AuIr2Sc4 (space group R-3m, no. 166) | r2SCAN+SOC | formation energy per atom: -1.0 eV atom⁻¹
AgAl5S8 (space group F-43m, no. 216) | optB86b-vdW (remark: doubtful: it includes the strain energy of another functional's geometry) | formation energy per atom: -1.1 eV atom⁻¹
InAg2NaCl6 (space group R3, no. 146) | r2SCAN+D3(BJ) | formation energy per atom: -1.3 eV atom⁻¹
W3ZrS7Se (space group P3m1, no. 156) | r2SCAN+rVV10 | formation energy per atom: -0.9 eV atom⁻¹
NbZnLaCaO6 (space group P1, no. 1) | r2SCAN meta-GGA | formation energy per atom: -3.0 eV atom⁻¹
Cu2TaW (space group P-6m2, no. 187) | optB88-vdW (remark: doubtful: it includes the strain energy of another functional's geometry) | formation energy per atom: 0.4 eV atom⁻¹
Al3PdRh2 (space group P4/mmm, no. 123) | r2SCAN meta-GGA | formation energy per atom: -1.1 eV atom⁻¹
Po3SeS5 (space group P1) | PET-MAD-S 1.6+D3(BJ) (machine-learned potential) | formation energy per atom: -0.1 eV atom⁻¹
Ga3Al2NSb4 (space group R3m) | DFT-LDA (remark: doubtful: it includes the strain energy of another functional's geometry) | formation energy per atom: 0.1 eV atom⁻¹
W3N (space group P6_322, no. 182) | r2SCAN+SOC | formation energy per atom: 0.0 eV atom⁻¹
TiAg2Cs2Te4 (space group C222, no. 21) | MACE-MPA-0 (machine-learned potential) | formation energy per atom: -0.8 eV atom⁻¹
Ag2InAlS2Se2 (space group P1) | r2SCAN meta-GGA | formation energy per atom: -0.7 eV atom⁻¹
Ga5N2As3 (space group Imm2, no. 44) | DFT (PBEsol) | formation energy per atom: -0.2 eV atom⁻¹
KSbO2 (space group C2/c, no. 15) | MACE-MPA-0+D3(BJ) (machine-learned potential) (remark: doubtful: it relaxed to a cell whose proportions differ from the given one's by over 8%) | formation energy per atom: -1.8 eV atom⁻¹
ScGe2SbSeS4 (space group Cm, no. 8) | MACE-MPA-0 (machine-learned potential) | formation energy per atom: -0.6 eV atom⁻¹
Ti3VAl2C2 (space group P3m1) | OFR2 | formation energy per atom: -0.8 eV atom⁻¹
Sn3Ge3C2 (space group R3m, no. 160) | PET-OMAD-S (machine-learned potential) | formation energy per atom: 0.4 eV atom⁻¹
Ca3ZnN2O (space group P4/mmm) | vdW-DF2 | formation energy per atom: -1.8 eV atom⁻¹
Y2SnN2 (space group I4/mmm) | OFR2 (remark: doubtful: it includes the strain energy of another functional's geometry) | formation energy per atom: -1.4 eV atom⁻¹
LaAgAl6 (space group P4/mmm) | DFT (PBEsol) | formation energy per atom: -0.2 eV atom⁻¹
Li2SiSe2S (space group Cc) | r2SCAN meta-GGA | formation energy per atom: -1.1 eV atom⁻¹
La4ZnIn (space group P4/mmm) | DFT (PBEsol) | formation energy per atom: -0.2 eV atom⁻¹
Cd7S2Se2Te3 (space group R3m, no. 160) | SG4 | formation energy per atom: -0.4 eV atom⁻¹
Mo2S3Se (space group P3m1, no. 156) | r2SCAN+D3(BJ) | formation energy per atom: -1.0 eV atom⁻¹